First-principles data

formula, space group, case, functional, remark, result
Cr2As, P4/nmm, "(100) surface, 5.2 Å film", LDA, doubtful, total magnetic moment per atom 1.21 μ_B/atom
magnesium copper indium telluride (MgCuInTe3), Cm, "(010) face, 6.6 Å thick", PET-OMat-S (machine-learned potential), -, surface formation energy 0.31 J/m²
BaLaNO(100), Pca21, 11.1 Å thick, rVV10, doubtful: it includes the strain energy of another functional's geometry, surface formation energy 0.79 J/m²
Ag-Ga-Al compound Ag3Ga2Al6, R-3m, "neutral Al vacancy defect (VAl) (next to 9 Al and 3 Ga), 44-site supercell", r²SCAN, -, DOS within ~0.4 eV of E_F 0.317 states/eV per atom
Pt3Au2Cu4, C2/m, "(100) surface, 4.0 Å film", PBEsol, -, DOS within ~0.2 eV of E_F 0.661 states/eV per atom
Pt-Pd-In compound PtPd3In4, R-3m, "neutral H interstitial (H_i), 32-site supercell", r²SCAN, -, DOS within ~0.4 eV of E_F 0.316 states/eV per atom
Ti2PSb, P63/mmc, "Cd substituting for Sb, 25% Cd", r²SCAN, -, DOS within ~0.4 eV of E_F 0.561 states/eV per atom
La-Ru-Ir compound La2RuIr3, P63/mmc, -, r2SCAN+SOC, -, DOS within ~0.4 eV of E_F 0.776 states/eV per atom